Simulation summary

According to DFT-PBEsol, W₇VN₈ [P3m1] (+0.75% uniaxial strain along [0001]) has a unit cell dimension a of 5.639 angstrom, a unit cell dimension c of 5.725 angstrom, a mass density of 15.27 g/cm3, a nearest-neighbor distance averaged over all atoms of 2.136 angstrom, a minimum distance from W to its nearest neighbors of 2.137 angstrom and a first-shell W bond distance (max.) of 2.208 angstrom.
According to rev-vdW-DF2, LiSbO₂ [P4mm] (-1.6% uniaxial strain along [110]) has a unit cell dimension a of 3.760 angstrom, a unit cell dimension c of 4.158 angstrom, a mass density of 4.541 g/cm3, a nearest-neighbor distance averaged over all atoms of 1.987 angstrom, a minimum distance from Sb to its nearest neighbors of 2.098 angstrom and a first-shell Sb bond distance (max.) of 2.098 angstrom.
At the DFT-PBE level, PbBaPI [Pmm2] shows a unit cell dimension a of 4.400 angstrom, a unit-cell parameter b of 5.235 angstrom, a unit cell dimension c of 8.448 angstrom, a mass density of 4.287 g/cm3 and a nearest-neighbor distance averaged over all atoms of 2.992 angstrom.
At the DFT-PBE level, α-Si₃N₄ shows a unit cell dimension a of 7.811 angstrom, a unit cell dimension c of 5.661 angstrom, a mass density of 3.115 g/cm3, a nearest-neighbor distance averaged over all atoms of 1.739 angstrom, a minimum distance from N to its nearest neighbors of 1.733 angstrom and a first-shell N bond distance (max.) of 1.761 angstrom. Experimentally, Si3N4 (P31c) has a = 7.8 Å (α, hexagonal) and a density of 3.2 g/cm³ (α, 300 K).
At the DFT-PBEsol level, Ni₄FeMn₃ [P4/mmm] (+2% biaxial strain in the (001) plane) shows a unit cell dimension a of 2.752 angstrom, a unit cell dimension c of 12.33 angstrom, a mass density of 8.104 g/cm3, a nearest-neighbor distance averaged over all atoms of 2.478 angstrom, a minimum distance from Ni to its nearest neighbors of 2.464 angstrom and a first-shell Ni bond distance (max.) of 2.752 angstrom.
At the DFT-PBEsol level, Ga3Al2As4Sb [R3m] (+2.4% biaxial strain in the (0001) plane) shows a unit cell dimension a of 4.172 angstrom, a unit cell dimension c of 49.38 angstrom, a mass density of 4.581 g/cm3, a nearest-neighbor distance averaged over all atoms of 2.480 angstrom, a minimum distance from Al to its nearest neighbors of 2.470 angstrom and a first-shell Al bond distance (max.) of 2.664 angstrom.
According to DFT-PBE, Ni8SiGe3 [P-6m2] has a unit cell dimension a of 4.001 angstrom, a unit cell dimension c of 10.15 angstrom, a mass density of 8.442 g/cm3, a nearest-neighbor distance averaged over all atoms of 2.377 angstrom, a minimum distance from Ni to its nearest neighbors of 2.310 angstrom and a first-shell Ni bond distance (max.) of 2.680 angstrom.
At the DFT-PBE level, Ti₃TaSi₂Ge₂ [Pmmm] shows a unit cell dimension a of 3.654 angstrom, a unit-cell parameter b of 4.578 angstrom, a unit cell dimension c of 7.540 angstrom, a mass density of 6.924 g/cm3, a nearest-neighbor distance averaged over all atoms of 2.617 angstrom and a minimum distance from Ta to its nearest neighbors of 2.657 angstrom.
According to DFT-PBE, GaPSe₄ [I4̄] has a unit cell dimension a of 5.972 angstrom, a unit cell dimension c of 9.388 angstrom, a mass density of 4.133 g/cm3, a nearest-neighbor distance averaged over all atoms of 2.277 angstrom, a minimum distance from Se to its nearest neighbors of 2.240 angstrom and a first-shell Se bond distance (max.) of 2.463 angstrom.
According to PBE+D3(BJ), HfVSSe₃ [P3m1] (no spin) has a unit cell dimension a of 3.487 angstrom, a unit cell dimension c of 11.81 angstrom, a mass density of 6.656 g/cm3 and a nearest-neighbor distance averaged over all atoms of 2.530 angstrom.
According to DFT-PBEsol, VHfSiGe [Pmm2] (+1.2% biaxial strain in the (001) plane) has a unit cell dimension a of 2.997 angstrom, a unit-cell parameter b of 8.421 angstrom, a unit cell dimension c of 5.032 angstrom, a mass density of 8.633 g/cm3, a nearest-neighbor distance averaged over all atoms of 2.632 angstrom and a minimum distance from Hf to its nearest neighbors of 2.841 angstrom.
According to DFT-PBEsol, HfSrI₂ [P3̄m1] has a unit cell dimension a of 3.706 angstrom, a unit cell dimension c of 9.400 angstrom, a mass density of 7.723 g/cm3 and a nearest-neighbor distance averaged over all atoms of 3.067 angstrom.
According to DFT-PBEsol, TaNbSb2O10 [Pm] has a unit cell dimension a of 6.751 angstrom, a unit-cell parameter b of 3.824 angstrom, a unit cell dimension c of 7.752 angstrom, a mass density of 5.860 g/cm3, a nearest-neighbor distance averaged over all atoms of 1.930 angstrom and a β (conventional cell) of 106.4 deg.
According to DFT-PBEsol, SnZnPAs [I2₁2₁2₁] (+1.5% uniaxial strain along [001]) has a unit cell dimension a of 5.681 angstrom, a unit-cell parameter b of 5.710 angstrom, a unit cell dimension c of 11.69 angstrom, a mass density of 5.079 g/cm3, a nearest-neighbor distance averaged over all atoms of 2.432 angstrom and a minimum distance from As to its nearest neighbors of 2.454 angstrom.
According to DFT-PBE, V₃CP [Cmcm] has a unit cell dimension a of 3.121 angstrom, a unit-cell parameter b of 9.677 angstrom and a unit cell dimension c of 7.523 angstrom.
At the DFT-PBE level, V₄Tm₉P [P6₃/mmc] shows a unit cell dimension a of 8.998 angstrom and a unit cell dimension c of 9.534 angstrom.
According to PBE+D3(BJ), MoWSe₄ [P6̄m2] (+0.75% biaxial strain in the (0001) plane) has a unit cell dimension a of 3.304 angstrom, a unit cell dimension c of 12.72 angstrom, a mass density of 8.225 g/cm3, a nearest-neighbor distance averaged over all atoms of 2.537 angstrom, a minimum distance from Se to its nearest neighbors of 2.533 angstrom and a first-shell Se bond distance (max.) of 2.540 angstrom.
At the DFT (LDA) level, ZrPbO₃ [Pm3̄m] (at 5 GPa) shows a unit cell dimension a of 4.073 angstrom, a mass density of 8.512 g/cm3, a nearest-neighbor distance averaged over all atoms of 2.205 angstrom and a mean bond length between the Zr site and its 6 nearest neighbours of 2.037 angstrom. Measurements on ZrPbO3 (cubic perovskite, Pm-3m) at ambient pressure find a density of 7.9826 g/cm³ (520 K, X-ray density from lattice constant). Measurements on ZrPbO3 (cubic perovskite, paraelectric, Pm-3m) at ambient pressure find a = 4.16 Å (523 K).
At the DFT-PBE level, V2W3N5 [P-6m2] shows a unit cell dimension a of 2.830 angstrom, a unit cell dimension c of 14.02 angstrom, a mass density of 12.36 g/cm3 and a nearest-neighbor distance averaged over all atoms of 2.139 angstrom.
According to DFT-r2SCAN, TiMgO₃ [P4mm] has a unit cell dimension a of 3.692 angstrom, a unit cell dimension c of 4.549 angstrom, a mass density of 3.219 g/cm3 and a nearest-neighbor distance averaged over all atoms of 1.874 angstrom. In experiments on TiMgO3 (rhombohedral, R-3), the density is 3.84 g/cm³.
According to DFT-PBE, La2ZnTi3O10 [I-4m2] (at 8 GPa) has a unit cell dimension a of 3.814 angstrom, a unit cell dimension c of 26.25 angstrom, a mass density of 5.626 g/cm3, a nearest-neighbor distance averaged over all atoms of 1.965 angstrom, a minimum distance from La to its nearest neighbors of 2.481 angstrom and a first-shell La bond distance (max.) of 2.874 angstrom.
At the PBE+D3(BJ) level, W4Se7Te [P3m1] (-1% biaxial strain in the (0001) plane) shows a unit cell dimension a of 3.274 angstrom, a unit cell dimension c of 25.93 angstrom, a mass density of 9.770 g/cm3, a nearest-neighbor distance averaged over all atoms of 2.548 angstrom, a minimum distance from Te to its nearest neighbors of 2.704 angstrom and a first-shell Te bond distance (max.) of 2.704 angstrom.
At the PBE+D3(BJ) level, TaYBr₂Cl₆ [P1] shows a unit cell dimension a of 6.332 angstrom, a unit-cell parameter b of 6.349 angstrom, a unit cell dimension c of 7.537 angstrom, a mass density of 3.637 g/cm3, a nearest-neighbor distance averaged over all atoms of 2.420 angstrom and a minimum distance from Br to its nearest neighbors of 2.530 angstrom.
According to DFT-PBEsol, CoNiSi2 [Pmn21] has a unit cell dimension a of 3.123 angstrom, a unit-cell parameter b of 5.180 angstrom, a unit cell dimension c of 5.731 angstrom, a mass density of 6.226 g/cm3, a nearest-neighbor distance averaged over all atoms of 2.256 angstrom and a minimum distance from Co to its nearest neighbors of 2.269 angstrom.